I-42d AgAlTe2(101) on R-3m NaYS2(10-14) by r2SCAN+rVV10 => ideal work of separation (W_sep) 0.382 J/m², shortest interatomic distance across the interface 2.29 Å, interface dipole 0.895 eV
rock-salt NiO(100)/monoclinic Ga2O3(100) by r2SCAN+rVV10 => ideal work of separation (W_sep) 2.29 J/m², shortest interatomic distance across the interface 2.00 Å, interface dipole -0.391 eV
cubic KMgF3(100)/tetragonal BaTiO3(100) by r2SCAN+rVV10 => ideal work of separation (W_sep) 1.88 J/m², shortest interatomic distance across the interface 2.02 Å, interface dipole 1.58 eV
B1 KF(100)/monoclinic K2PaF7(11-1) by r2SCAN+rVV10 => ideal work of separation (W_sep) 0.313 J/m², shortest interatomic distance across the interface 2.58 Å, interface dipole -0.840 eV
orthorhombic PbCl2(001)/orthorhombic CsPbBr3(010) by r2SCAN+rVV10 => ideal work of separation (W_sep) 0.337 J/m², shortest interatomic distance across the interface 2.99 Å, interface dipole -0.156 eV
P-6m2 TaN(10-10) on P42/mnm TiO2(100) by r2SCAN+rVV10 (remark: this method failed a lab check: work of separation) => ideal work of separation (W_sep) 1.54 J/m²
rhombohedral perovskite LaCuO3(01-12)/cubic Yb(100) by r2SCAN+rVV10 => ideal work of separation (W_sep) 6.88 J/m², shortest interatomic distance across the interface 2.14 Å
tetragonal SnF4(001)/tetragonal Ba2CaWO6(001) by r2SCAN+rVV10 => ideal work of separation (W_sep) 0.477 J/m², shortest interatomic distance across the interface 2.74 Å, interface dipole 3.01 eV
hexagonal Nb3Te4(11-20)/low-BaSi2O5(100) by r2SCAN+rVV10 (remark: this method failed a lab check: work of separation) => ideal work of separation (W_sep) 0.186 J/m²
Fm-3m Pt(100) on P63/m Si3N4(10-10), fit 3 by r2SCAN+rVV10 (remark: this method failed a lab check: work of separation) => ideal work of separation (W_sep) 2.96 J/m²
body-centered cubic K(110)/cubic HfN(100) by r2SCAN+rVV10 => ideal work of separation (W_sep) 0.427 J/m², shortest interatomic distance across the interface 3.26 Å, work function difference (film minus the substrate) 0.243 eV
F-43m GaAs(110) on R-3m RbLaO2(10-14) by r2SCAN+rVV10 => ideal work of separation (W_sep) 0.576 J/m², shortest interatomic distance across the interface 1.84 Å, interface dipole 2.04 eV
I4/mcm W2B(001) on Pbam Bi2Al4O9(001) by r2SCAN+rVV10 (remark: this method failed a lab check: work of separation) => ideal work of separation (W_sep) 1.90 J/m²
t-ZrO2(101)/trigonal HfS2(0001) by r2SCAN+rVV10 => ideal work of separation (W_sep) 0.426 J/m², shortest interatomic distance across the interface 3.13 Å, interface dipole 0.675 eV
cubic BaO(100)/cubic RbH(100) by r2SCAN+rVV10 => ideal work of separation (W_sep) 0.242 J/m², shortest interatomic distance across the interface 3.00 Å, interface dipole 0.311 eV
P-3m1 Sb2Te(0001) on R-3 NaBiO3(0001) by r2SCAN+rVV10 (remark: this method failed a lab check: work of separation) => ideal work of separation (W_sep) 0.258 J/m²
cubic Na2S(111)/antifluorite Be2C(111), lattice match 2 by r2SCAN+rVV10 => ideal work of separation (W_sep) 0.338 J/m², shortest interatomic distance across the interface 2.39 Å, interface dipole -1.41 eV
tetragonal Ga2AsP(100) [zincblende (110)]/tetragonal Ca4Sb2O(001) by r2SCAN+rVV10 => ideal work of separation (W_sep) 0.618 J/m², shortest interatomic distance across the interface 2.76 Å, interface dipole 1.03 eV
cubic K2SiF6(111)/rhombohedral CaPtF6(11-20), lattice match 2 by r2SCAN+rVV10 => ideal work of separation (W_sep) 0.359 J/m², shortest interatomic distance across the interface 2.29 Å, interface dipole -1.22 eV
B3 BeTe(110)/cubic CdS(110) by r2SCAN+rVV10 => ideal work of separation (W_sep) 1.30 J/m², shortest interatomic distance across the interface 2.08 Å, interface dipole 0.135 eV
cementite-type Cr3C(011)/tetragonal BiOF(001) by r2SCAN+rVV10 (remark: this method failed a lab check: work of separation) => ideal work of separation (W_sep) 1.62 J/m²
face-centered cubic Pt(110)/calcium ferrite-type SrIn2O4(001) by r2SCAN+rVV10 (remark: this method failed a lab check: work of separation) => ideal work of separation (W_sep) 1.94 J/m²
Pna21 ZnSiN2(010) on Cmc21 Zn2PN3(100) by r2SCAN+rVV10 => ideal work of separation (W_sep) 3.69 J/m², shortest interatomic distance across the interface 1.84 Å, interface dipole 1.33 eV
Fm-3m Ca(100) on I4/mmm TiAl3(001) by r2SCAN+rVV10 => ideal work of separation (W_sep) 1.85 J/m², shortest interatomic distance across the interface 3.18 Å, work function difference (film minus the substrate) -1.51 eV
tetragonal CuAl2(211)/cubic AlSb(100), lattice match 2 by r2SCAN+rVV10 (remark: this method failed a lab check: work of separation) => ideal work of separation (W_sep) 1.23 J/m²
P63mc ZnO(11-20) on Pnma LaYO3(110) by r2SCAN+rVV10 => ideal work of separation (W_sep) 1.62 J/m², shortest interatomic distance across the interface 1.91 Å, interface dipole 1.84 eV
cubic LiBr(110)/M'-type GdTaO4(001) by r2SCAN+rVV10 => ideal work of separation (W_sep) 0.702 J/m², shortest interatomic distance across the interface 1.83 Å, interface dipole -0.498 eV
cubic NaF(100)/cubic MgSe2(100) by r2SCAN+rVV10 => ideal work of separation (W_sep) 0.209 J/m², shortest interatomic distance across the interface 3.05 Å, interface dipole -0.261 eV
hexagonal Ti(0001)/trigonal La2O3(0001) by r2SCAN+rVV10 (remark: this method failed a lab check: work of separation) => ideal work of separation (W_sep) 2.12 J/m²
bct In(101)/trigonal CuScS2(11-20) by r2SCAN+rVV10 (remark: this method failed a lab check: work of separation) => ideal work of separation (W_sep) 0.727 J/m²
Pm-3m YZn(110) on Fm-3m SrS(100), fit 2 by r2SCAN+rVV10 (remark: this method failed a lab check: work of separation) => ideal work of separation (W_sep) 0.696 J/m²
perovskite Ti3AlN(110)/rhombohedral AlF3(11-20) by r2SCAN+rVV10 (remark: this method failed a lab check: work of separation) => ideal work of separation (W_sep) 1.42 J/m²